Simulation summary

We ran a mean-field microkinetic model on rev-vdW-DF2 (worse than guessing on published processes) on the three-pulse thermal ALD process for NbSi2 with Nb(CH3)3Cl2 first, SiH4 second and H2 third on Si-terminated NbSi2(10-12) (doses: 10 Pa for 2 s then 100 Pa for 10 s then 100 Pa for 10 s, with 5 s purges) (remark: this model missed its lab check; the model has no sink for the precursor's carbon, so any that stays limits growth; some by-products' volatility is assumed; saturation is unsure, as dense layers rebuild the surface; no growth of NbSi2, with solid SiC favoured; that may be false, as this functional puts deposition too far uphill; a gap in growth may be false, as a full layer can jam in the model) and found that its net Nb growth per cycle (200 °C) is 0.014 atoms/nm² and its net Si growth per cycle (200 °C) is 0.029 atoms/nm².
We ran RPBE//r2SCAN+rVV10 on the reaction AsCl3(g) → AsCl2* + Cl* (dissociative adsorption) at the two atoms of one dimer (bare Si and bare Si) on otherwise hydrogen-terminated Si(001) 2x1 surface (surface supercell of 2.36 nm²) (remark: not checked against measurements) and found that its adsorption energy before reaction (negative if bound) is 0.09 eV and its reaction energy (from the separated reactants to the product) is -2.06 eV.
We ran PBEsol on the band of the bend of OH bonded to two Hf (the highest in wavenumber of 5 such; one mode per cell) at the reacting site after the step O-H* + HfCl4 → O-HfCl3* + HCl on hydroxylated monoclinic HfO2(-111) with terminal and bridging OH densities of 2.3 and 2.3 nm⁻² respectively (simulation cell of 1.3 nm²) (remark: not checked against measurements; the product may have lower forms; rough, from few k-points) and found that its infrared intensity (per cell, summed over both in-plane directions) is 100 km/mol.
When the reaction SiClI2* → SiI2* + Cl* on Co/Si-terminated CoSi(100) is calculated with r2SCAN+rVV10//rev-vdW-DF2 (remark: not checked against measurements; the slab's lower magnetic state isn't used), the reaction energy (each species adsorbed separately) is -0.29 eV.
When the mean spectrum of 8 random O atoms in amorphous In-Ga-Zn oxide (In:Ga:Zn = 1:1:2) (defect-free, quenched sample 3, 1 eV broadening, energy scale calibrated to ZnO's measured peak) is calculated with r2SCAN with a full core hole (remark: such values missed their lab check; a learned potential made the glass), the onset of the O K-edge absorption (where the cross-section reaches 0.25 Mb) is 532.08 eV, the centroid of the O K-edge absorption (over 528 to 548 eV) is 538.48 eV and the peak energy of the O K-edge absorption (the only peak) is 536.1 eV.
When B2Ca3Ni7 (R-3m) (r2SCAN-relaxed structure) is calculated with PBEsol + Boltzmann transport with a constant mean free path (remark: the same calculation in r2SCAN missed its lab check; so anisotropic that a polycrystal's value can lie far from the mean), the ordinary weak-field Hall coefficient at 295 K (negative if electron-like) (field along a) is -12.4 ×10⁻¹⁰ m³/C, the ordinary weak-field Hall coefficient at 295 K (negative if electron-like) (field along c) is 0.998 ×10⁻¹⁰ m³/C and the ordinary weak-field Hall coefficient at 295 K (negative if electron-like) (averaged over directions) is -7.96 ×10⁻¹⁰ m³/C.
We ran rev-vdW-DF2//r2SCAN+rVV10 on the reaction In(OCH3)* + F* + Si(CH3)3(OCH3)(g) → In(OCH3)2* + SiF(CH3)3(g) at a top In atom (originally bonded to 6 F) on InF3(01-12) surface (cell area 1.17 nm²) (remark: not checked against measurements) and found that its reaction energy of the ligand's uptake is -0.34 eV.
We ran r2SCAN-D4//ωB97X-D3(BJ) on the gas-phase dissociative electron attachment e⁻ + AlCl2(OSiMe3) → AlCl2⁻ + OSiMe3 (remark: not checked against measurements) and found that its thermochemical threshold energy at 0 K is 3.34 eV.
When an In atom (bonded to 5 O; to 6 O without the defect; 2.45 Å from the defect) at an O vacancy holding one H (charge +1; as H on metal; the missing O was bonded to 1 In, 1 Ga and 1 Zn; nearest metals Zn at 2.0 Å, Ga at 2.0 Å, In at 2.5 Å, Ga at 2.7 Å and Ga at 3.1 Å) in amorphous InGaZnO4 is calculated with r2SCAN (remark: such values missed their lab check, which had only other elements; a learned potential made the glass), the quadrupole coupling C_Q of ¹¹⁵In is 249 MHz and the field-gradient asymmetry η is 0.27.
We ran PBEsol + Landauer transport on F at the Σ = 9 (221)[1-10] symmetric tilt grain boundary in bcc Mo (interstitially segregated, 1.12 solute atoms per square nanometre) (remark: the same calculation in r2SCAN missed its lab check on pure metals' clean boundaries; may not be converged) and found that its specific resistance added to the clean boundary's is 0.001 fΩ m², its specific resistance is 0.847 fΩ m², its mean electron reflection probability is 51.2 % and its Landauer conductance per area is 0.6041 ×10¹⁵ S/m².
We ran rev-vdW-DF2 on the surface reaction CH3C(CH3)N_ads → CH3C(CH2)N_ads + H_ads on single-crystal W(110) (remark: not checked against measurements) and found that its reaction energy (each species adsorbed separately) is -0.70 eV.
When the gas-phase reaction BCl2I → BClI + Cl is calculated with PBE0-D3(BJ), the B-Cl distance to the leaving ligand in the reactant is 1.735 Å, the total Wiberg-Mayer bond order to the leaving ligand is 1.23, the relaxed force constant of the bond that breaks is 360 N/m, the Bader charge on the leaving ligand in the reactant is -0.69 e and the electronic dissociation energy to unrelaxed fragments is 492 kJ/mol.
We ran r2SCAN+rVV10 on AlEt3 adsorbed on bare NiAl(110) (adsorbed without dissociation, 1.08/nm²) and found that its deformation energy of the surface is 0.21 eV, its deformation energy of the adsorbate is 1.61 eV, its interaction energy of the deformed adsorbate and surface is -3.16 eV and its nonlocal dispersion term of the adsorption energy is -0.60 eV.
We ran RPBE on O_i in Ni (Fm-3m) (ferromagnetic phase, O at its ground-state site, 6 Ni in its first shell) (remark: rough, from a coarse k-mesh) and found that its relaxation volume is 10.5 Å³.
When *SiClCH3 → *SiCH3 + *Cl over Ru(0001) is calculated with harmonic transition-state theory on rev-vdW-DF2 (remark: this method missed its lab check on barriers), the log10 of the forward rate constant in s⁻¹ (200 °C) is 12.1, the log10 of the forward rate constant in s⁻¹ (300 °C) is 12.1, the log10 of the forward rate constant in s⁻¹ (400 °C) is 12.2 and the log10 of the backward rate constant in s⁻¹ (300 °C, per site at unit coverages) is 5.4.
When the unimolecular decomposition SnH2F⁻ → H⁻ + SnHF in vacuum is calculated with ωB97M-V//ωB97X-D3(BJ) (remark: not checked against measurements), the dissociation energy at 0 K is 3.12 eV.
We ran PBEsol on Pca2₁ Hf0.5Zr0.5O2 with 6.25% Al on cation sites, compensated by vacancies on 1.56% of O sites ((001) film, 0% biaxial strain, Hf15Zr15Al2O63 SQS cell, homogeneous polarization switching via the tetragonal phase) (remark: the same calculation in r2SCAN+rVV10 missed its lab check; the tetragonal structure is distorted; real films switch at far lower fields) and found that its intrinsic coercive field from the path's steepest slope (forward) is 8.3 MV/cm and its intrinsic coercive field from the path's steepest slope (backward) is 5.4 MV/cm.
We ran rev-vdW-DF2 on bis(1-dimethylamino-2-propoxo)nickel adsorbed on bare Cu(111) (adsorbed without dissociation, 0.67/nm²) (remark: partly dissociated, with a bond stretched by over 18%) and found that its shortest bond from adsorbate Ni to surface Cu is 2.43 Å.
We ran ωB97M-V/SMD//B3LYP-D4 on the second TS on the Si-N cleavage pathway for the reaction between HF2⁻ and the silicon nitride model cluster SiF3-NHSiH3 (solvent: water) (3 further explicit waters, etchant at 1 mol/L, associative path; at this point: H transfer) and found that its Si-N Wiberg bond order (bond to the leaving group) is 0.62, its intrinsic atomic orbital charge on the central Si is 2.03 e and its intrinsic atomic orbital charge on the leaving N is -1.07 e.
When SrTiO3 (perovskite, 8 f.u. cell, 7 Hf in place of Ti) (one special quasirandom structure, stress-free geometry, space group P-1, pseudocubic a ≤ b ≤ c, mechanically clamped single domain at 0 K) is calculated with r2SCAN+rVV10 with PBEsol's Born charges and ε∞ (remark: this method missed its lab check; omits the quantum motion that keeps real SrTiO3 non-polar), the mean static permittivity is 42.2, the static permittivity along a is 42.2, the static permittivity along b is 43.7 and the static permittivity along c is 40.7.
We ran scalar-relativistic MP2 on a single gas-phase pair of neutral Ca and Se atoms (lowest electronic state found, head-on collision, vs. center-of-mass energy) (remark: not checked against measurements; less sure, as one determinant describes the pair poorly) and found that its distance of closest approach (at 30 eV) is 1.344 Å.
When cubic Laves phase Al2Lu (Fd-3m) ((001) single crystal, transport along [110], fully diffuse surface scattering (p = 0)) is calculated with r2SCAN + a Boltzmann size-effect model (remark: not checked against measurements; its bulk resistivity comes from a calculation that missed its lab check), the square-wire resistivity at 295 K (5 nm wide) is 49.0 μΩ cm, the square-wire resistivity at 295 K (10 nm wide) is 34.6 μΩ cm and the square-wire resistivity at 295 K (20 nm wide) is 27.4 μΩ cm.
We ran r2SCAN on r2SCAN+rVV10 geometries on an O atom (bonded to C and Si, and to Si of the surface; O-C 1.43 Å, O-Si 1.85 Å, O-surface Si 1.87 Å) of intact adsorbed Si(nPr)(OMe)3 on dried amorphous SiO2 substrate with exposed, strained silicon sites and 1.4 × 10¹⁴ free OH groups per cm² (coverage 0.69 × 10¹⁴ cm⁻²) (remark: one small patch, and a learned potential made the glass; the surface is metastable, as it has a lower form) and found that its Bader charge of O (ground state) is -1.42 e, its Bader charge of O (with the core hole, counting its charge) is -0.83 e and its adsorbate's gain of Bader electrons with the core hole (which overstates the charge transfer) is 0.15.
When the Si-terminated MoSi2(10-11) slab (hexagonal bulk structure) with SiClI adsorbed is calculated with rev-vdW-DF2 (remark: the surface itself rearranges), the net Bader charge on the adsorbate is -0.19 e, the work function change on adsorption (one adsorbate per 1.07 nm²) is -0.04 eV and the highest harmonic wavenumber of the adsorbate is 508 cm-1.
When the transition state of the gas-phase reaction Ru(C2H5)Cp(CO) + SiH3NHSiH3 → RuH(N(SiH3)2)(C2H5)Cp(CO) (singlet path; second reactant: a molecular model of an imide bridge; surface modeled: silicon nitride) is calculated with ωB97X-D3(BJ), the magnitude of the imaginary frequency is 953 cm-1 and the total Hirshfeld charge on the first reactant's atoms is 0.29 e.
We ran r2SCAN on an In atom (bonded to 5 O; 3.59 Å from the defect) at an O vacancy (charge +2; the missing O was bonded to 4 In; nearest metals In at 1.8 Å, In at 2.3 Å, In at 2.7 Å, In at 2.7 Å and In at 3.4 Å) in a-InZnO (In:Zn = 1:1) (remark: such values missed their lab check, which had only other elements; a learned potential made the glass; the structure isn't a minimum in HSE06; includes a lasting rearrangement of the glass) and found that its quadrupole coupling C_Q of ¹¹⁵In is 188 MHz and its field-gradient asymmetry η is 0.85.
We ran r2SCAN on AlRu (Pm-3m) (under uniaxial compression along [111], all other stress components relaxed) and found that its lowest phonon frequency (over a small supercell's wavevectors without the translations, negative if imaginary, at 8% compressive strain) is 2.50 THz and its lowest phonon frequency (over a small supercell's wavevectors without the translations, negative if imaginary, at 10% compressive strain) is 1.73 THz.
We ran ωB97M-V//ωB97X-D3(BJ) on gaseous BiS (name: bismuth monosulfide) and found that its ground-state spin multiplicity is 2.
We ran rev-vdW-DF2 on CH3C(O)NC* → CH3CO* + CN* on Ir(111) (remark: this method missed its lab check) and found that its activation barrier from the adsorbed reactant is 1.06 eV.
We ran HSE06 on a regular Si-Si bond near the interface of SiO2 on Si(001) under 1.5% biaxial compression (1.5 Å into the Si from interface 1, at a site bonded to 1 O + 3 Si) (remark: one site in one model) and found that its net spin moment (charge state 0) is 0.00 μB and its shortest distance across the vacancy, Si-Si (charge state 0) is 2.30 Å.
We ran HSE06 on K on Mo's site in 2H-MoS2 (P63/mmc) and found that its highest stable charge is 0.00 e.
When an isolated W adatom on Ta(110) whose top layer contains Sn at a fraction of 1/4 is calculated with RPBE (remark: the same calculation in r2SCAN+rVV10 missed its lab check on metal adatoms; the added element's arrangement is assumed), the adsorption energy from the free atom (negative if bound) is -5.300 eV.